Calculated properties

* CaCu₃Si₂ in C2/m, monoclinic: r2SCAN meta-GGA width of the photon-energy range with hyperbolic dispersion 0.00 eV, mean imaginary dielectric constant ε₂ due to interband transitions at wavelengths of 800 to 2500 nm 31
* Ba₂EuO₄ in I4/mmm, tetragonal: r2SCAN meta-GGA width of the photon-energy range with hyperbolic dispersion 0.52 eV, mean imaginary dielectric constant ε₂ due to interband transitions at wavelengths of 800 to 2500 nm 1.2